Formula, Case, Functional, Remark, Result
short-circuited Ru/wz-AlN/Ru heterostructure with all layers (0001)-oriented, "8 cation planes thick, hcp Ru strained to fit the film, abrupt single-domain model, planes counted from the interface that the polarization points away from", r²SCAN+rVV10, not checked against measurements, mean cation Bader charge in cation plane 7 2.40 e; mean cation Bader charge in cation plane 8 2.28 e
a shorted capacitor of wurtzite GaN (0001) between Si-ended CoSi2(111) electrodes, "8 cation planes thick, fluorite-type CoSi2 strained to fit the film, abrupt single-domain model, planes counted from the interface that the polarization points away from", r²SCAN+rVV10, not checked against measurements; an electrode reconstructed, mean cation Bader charge in cation plane 7 1.62 e; mean cation Bader charge in cation plane 8 1.30 e
a shorted capacitor of polar (Pca21) ZrO2 (001) between C-ended TaC(111) electrodes, "8 cation planes thick, rock-salt TaC strained to fit the film, abrupt single-domain model, polarization counted from cubic fluorite, planes counted from the interface that the polarization points away from", r²SCAN+rVV10, not checked against measurements; an electrode reconstructed, mean cation Bader charge in cation plane 7 2.67 e; mean cation Bader charge in cation plane 8 2.51 e
wurtzite-phase Al0.67Sc0.33N(0001) layer between two aluminum (111) contacts held at the same potential, "8 cation planes thick, ordered alloy with zigzag chains of the rarer cation, fcc Al strained to fit the film, abrupt single-domain model, with 1 N removed and 1 O added for each outermost cation at its top interface, polarized toward the top interface, planes counted from the interface that the polarization points away from", r²SCAN+rVV10, not checked against measurements; an electrode reconstructed, mean cation Bader charge in cation plane 7 2.24 e; mean cation Bader charge in cation plane 8 1.40 e
"MFM capacitor at V = 0 (film: Pca21 Hf0.5Zr0.5O2 (001), both electrodes: W (110))", "8 cation planes thick, ordered alloy, bcc W strained to fit the film, abrupt single-domain model, polarization counted from cubic fluorite, with W in place of all the outermost cations and 1 O added for each outermost cation at its top interface, polarized away from the top interface, planes counted from the interface that the polarization points away from", r²SCAN+rVV10, not checked against measurements; the film became distorted at an interface, mean cation Bader charge in cation plane 7 2.66 e; mean cation Bader charge in cation plane 8 2.31 e
"MFM capacitor at V = 0 (film: Pca21 HfO2 (001), both electrodes: Cu (111))", "8 cation planes thick, fcc Cu strained to fit the film, abrupt single-domain model, polarization counted from cubic fluorite, planes counted from the interface that the polarization points away from", r²SCAN+rVV10, not checked against measurements; the electrode is strained by up to 5.3%, mean cation Bader charge in cation plane 7 2.66 e; mean cation Bader charge in cation plane 8 2.48 e
short-circuited Hf/wz-Al0.75Sc0.25N/Hf heterostructure with all layers (0001)-oriented, "8 cation planes thick, ordered alloy with zigzag chains of the rarer cation, hcp Hf strained to fit the film, single domain, planes counted from the interface that the polarization points away from", r²SCAN+rVV10, not checked against measurements; an interface reacted, mean cation Bader charge in cation plane 7 2.26 e; mean cation Bader charge in cation plane 8 1.55 e
(001)-oriented ferroelectric PbTiO3 film (P4mm) sandwiched between short-circuited rhodium-terminated RhAl(001) electrodes, "16 cation planes thick, ending in TiO2 below and PbO above, CsCl-type RhAl strained to fit the film, abrupt single-domain model, polarized toward the top interface, planes counted from the interface that the polarization points away from", r²SCAN+rVV10, not checked against measurements; the electrode is strained by up to 7.8%, mean cation Bader charge in cation plane 7 2.29 e; mean cation Bader charge in cation plane 8 1.43 e; mean cation Bader charge in cation plane 9 2.29 e; mean cation Bader charge in cation plane 10 1.43 e; mean cation Bader charge in cation plane 11 2.29 e; mean cation Bader charge in cation plane 12 1.43 e
ferroelectric t-BaTiO3(001) (P4mm) between (001)-oriented platinum plates with no voltage across them, "9 cation planes thick, ending in BaO, fcc Pt strained to fit the film, abrupt single-domain model, planes counted from the interface that the polarization points away from", r²SCAN+rVV10, not checked against measurements, mean cation Bader charge in cation plane 7 1.57 e; mean cation Bader charge in cation plane 8 2.26 e; mean cation Bader charge in cation plane 9 1.54 e
ferroelectric t-PbTiO3(001) (P4mm) between (001)-oriented platinum plates with no voltage across them, "17 cation planes thick, ending in TiO2, fcc Pt strained to fit the film, abrupt single-domain model, with Hf in place of all the outermost cations at its top interface, polarized away from the top interface, planes counted from the interface that the polarization points away from", r²SCAN+rVV10, not checked against measurements, mean cation Bader charge in cation plane 7 2.29 e; mean cation Bader charge in cation plane 8 1.43 e; mean cation Bader charge in cation plane 9 2.29 e; mean cation Bader charge in cation plane 10 1.43 e; mean cation Bader charge in cation plane 11 2.29 e; mean cation Bader charge in cation plane 12 1.43 e
a shorted capacitor of wurtzite AlN (0001) between Mo(110) electrodes, "8 cation planes thick, bcc Mo strained to fit the film, abrupt single-domain model, planes counted from the interface that the polarization points away from", r²SCAN+rVV10, not checked against measurements, mean cation Bader charge in cation plane 7 2.39 e; mean cation Bader charge in cation plane 8 2.15 e
short-circuited IrO2(100)/Pca2_1-ZrO2(001)/IrO2(100) heterostructure with each electrode terminated by its O plane, "8 cation planes thick, rutile IrO2 strained to fit the film, single domain, polarization counted from cubic fluorite, polarity named as it started, planes counted from the interface that the polarization points away from", r²SCAN+rVV10, "not checked against measurements; the film didn't stay uniform, so its phase and any polarization are only the starting ones; an electrode reconstructed; an interface reacted", mean cation Bader charge in cation plane 7 2.67 e; mean cation Bader charge in cation plane 8 2.65 e